DFT results

Ag4Cu (space group P4/nmm), (100) surface, 7.1 Å film by DFT-PBEsol -> average nearest-neighbor distance ⟨dNN⟩ 2.648 Å, z_max − z_min of the slab's atomic positions 5.762 Å, smallest interatomic separation 2.485 Å
TaNb8, thin (100)-oriented layer, t ≈ 10 Å, outermost Nb atoms replaced with V by DFT-PBEsol -> average nearest-neighbor distance ⟨dNN⟩ 2.701 Å, thickness t measured between outermost atomic centres 7.491 Å, shortest interatomic distance between a substituted site and the remainder of the film 2.632 Å
CsAgSnCl6 (11-20) (space group #149), slab thickness = 13.6 Å by DFT-PBEsol -> average nearest-neighbor distance ⟨dNN⟩ 2.515 Å, z_max − z_min of the slab's atomic positions 13.31 Å, smallest interatomic separation 2.283 Å
IrSn2, thin (311)-oriented layer, t ≈ 8 Å, outermost Sn atoms replaced with Ga by DFT-PBEsol -> average nearest-neighbor distance ⟨dNN⟩ 2.535 Å, thickness t measured between outermost atomic centres 6.018 Å, shortest interatomic distance between a substituted site and the remainder of the film 2.413 Å
RuZn2Si (10-10) (space group #194), slab thickness = 10.3 Å by DFT (r2SCAN) -> average nearest-neighbor distance ⟨dNN⟩ 2.409 Å, z_max − z_min of the slab's atomic positions 9.048 Å, smallest interatomic separation 2.283 Å
NaBGeO4 (100) (space group #82), slab thickness = 7.2 Å by hybrid DFT (HSE06) -> average nearest-neighbor distance ⟨dNN⟩ 1.631 Å, z_max − z_min of the slab's atomic positions 5.466 Å, smallest interatomic separation 1.370 Å
MoPt2Si2Ge, thin (010)-oriented layer, ~9 Å thick, indexed on the ordered crystal's axes, outermost Si replaced by V by DFT-PBEsol -> average nearest-neighbor distance ⟨dNN⟩ 2.440 Å, thickness t measured between outermost atomic centres 8.481 Å, shortest interatomic distance between a substituted site and the remainder of the film 2.451 Å
TiNi3Zn2 (110) (space group #123), slab thickness = 5.8 Å by DFT (r2SCAN) -> average nearest-neighbor distance ⟨dNN⟩ 2.444 Å, z_max − z_min of the slab's atomic positions 4.398 Å, smallest interatomic separation 2.389 Å
CaCu9Cd2 (100) (space group #127), slab thickness = 4.1 Å by DFT (r2SCAN) -> average nearest-neighbor distance ⟨dNN⟩ 2.510 Å, z_max − z_min of the slab's atomic positions 2.524 Å, smallest interatomic separation 2.394 Å
LiPrGe (10-10) (space group #189), slab thickness = 6.2 Å by DFT-PBEsol (remark: doubtful: the cell may not be fully relaxed) -> average nearest-neighbor distance ⟨dNN⟩ 2.772 Å, z_max − z_min of the slab's atomic positions 5.119 Å, smallest interatomic separation 2.642 Å
Ga3AlBAs5 (010) (space group #8), slab thickness = 7.7 Å by hybrid DFT (HSE06) -> average nearest-neighbor distance ⟨dNN⟩ 2.284 Å, z_max − z_min of the slab's atomic positions 6.506 Å, smallest interatomic separation 2.039 Å
BaAg2Al2 (100) (space group #139), slab thickness = 8.9 Å by DFT (r2SCAN) -> average nearest-neighbor distance ⟨dNN⟩ 2.767 Å, z_max − z_min of the slab's atomic positions 6.682 Å, smallest interatomic separation 2.539 Å
PtCu5 (001) (space group #10), slab thickness = 18.7 Å by DFT (r2SCAN) -> average nearest-neighbor distance ⟨dNN⟩ 2.524 Å, z_max − z_min of the slab's atomic positions 16.73 Å, smallest interatomic separation 2.492 Å
BaRu2O6 (space group Pbam), (010) surface, 10.1 Å film by DFT (r2SCAN) -> average nearest-neighbor distance ⟨dNN⟩ 1.967 Å, z_max − z_min of the slab's atomic positions 9.106 Å, smallest interatomic separation 1.780 Å
MnSn (10-10) (space group #191), slab thickness = 12.3 Å by DFT (r2SCAN) -> average nearest-neighbor distance ⟨dNN⟩ 2.694 Å, z_max − z_min of the slab's atomic positions 11.31 Å, smallest interatomic separation 2.600 Å
WTiC2 (10-10) (space group #157), slab thickness = 14.8 Å by DFT (r2SCAN) -> average nearest-neighbor distance ⟨dNN⟩ 2.025 Å, z_max − z_min of the slab's atomic positions 13.76 Å, smallest interatomic separation 1.869 Å